Calculated properties

Lu3S4 (Pm-3m) / PBE / net spin moment: 0.00 μB/atom
ScCu4Al (No. 216) / r2SCAN / net spin moment: 0.00 μB/atom
RbF·2H2O (I4/mcm) / r2SCAN+rVV10 / net spin moment: 0.00 μB/atom
MnGeP2 (No. 122) / HSE06 / net spin moment: 0.00 μB/atom
Li2Co3S4 (No. 15) / r2SCAN / net spin moment: 0.00 μB/atom
Tl2HgBr4 (No. 55) / PBEsol / net spin moment: 0.00 μB/atom
CsAlO2 (No. 186) / PBE / net spin moment: 0.00 μB/atom
BiMgO2Br (No. 99) / optB86b-vdW / net spin moment: 0.00 μB/atom
LuYN2 (No. 123) / r2SCAN+rVV10 / net spin moment: 0.00 μB/atom
CoRh2Zn (No. 123) / r2SCAN / net spin moment: 0.96 μB/atom
Zr2IBr3 (No. 187) / r2SCAN+rVV10 / net spin moment: 0.00 μB/atom
PuNiGa (No. 189) / r2SCAN / net spin moment: 0.00 μB/atom
MgFe3As2 (No. 99) / r2SCAN / net spin moment: 0.00 μB/atom
MoCrAt6 (No. 146) / r2SCAN+rVV10 / net spin moment: 0.75 μB/atom
PaPtSi (No. 194) / r2SCAN / net spin moment: 0.14 μB/atom
CaCoIr2Si2 (No. 65) / r2SCAN / net spin moment: 0.00 μB/atom
SrAlSi (No. 194) / r2SCAN / net spin moment: 0.00 μB/atom
Zr3Ta3Si2B2 (Pm) / PBE / net spin moment: 0.00 μB/atom
SrMo2P2 (I4/mmm) / PBE / net spin moment: 0.00 μB/atom
Ba2SiO4 (No. 164) / r2SCAN / net spin moment: 0.00 μB/atom
BeSiO3 (No. 40) / r2SCAN / net spin moment: 0.00 μB/atom
P4S6Br6 (No. 146) / r2SCAN+D4 / net spin moment: 0.00 μB/atom
CsK(ClO4)2 (No. 166) / r2SCAN+rVV10 / net spin moment: 0.00 μB/atom
Hg2As3Br (No. 15) / r2SCAN+rVV10 / net spin moment: 0.00 μB/atom
Mg3CdS4 (No. 166) / HSE06 / net spin moment: 0.00 μB/atom
NaSbS2 (No. 7) / rev-vdW-DF2 / net spin moment: 0.00 μB/atom
Sc5ZnSb3 (No. 193) / PBEsol (remark: the magnetic order is undecided) / net spin moment: 0.07 μB/atom
Ba4Ca5P6 (No. 157) / r2SCAN+rVV10 / net spin moment: 0.00 μB/atom
BaCl2 (No. 189) / r2SCAN0 / net spin moment: 0.00 μB/atom
LiCaN (No. 62) / PBE / net spin moment: 0.00 μB/atom
KF (No. 216) / PBE / net spin moment: 0.00 μB/atom
K2MoRe2As3 (No. 38) / PBE / net spin moment: 0.00 μB/atom